tetragonal spinel Zn2GeO4 by r²SCAN+rVV10 → density 6.16 g/cm³, energy above competing phases -31 meV/atom, cohesive energy 4.50 eV/atom; vs expt.: Zn2GeO4 (R-3): density 4.823 g/cm³
Zr4Si5Se in Cmcm by r²SCAN → energy above competing phases 9 meV/atom, states at Fermi level 0.27 per eV per atom
NaHfIr4AlSi2 (001) surface in No. 123, sites: 2 by the study of adsorption in the RPA (on RPBE's orbitals and structures) → energy of CO on one atom less that at its best other site, in the RPA 0.00 eV
Dy2O3 in No. 206 by r²SCAN (remark: 4f levels left out) → calculated least direct gap 4.52 eV; vs expt.: band gap 5.0 eV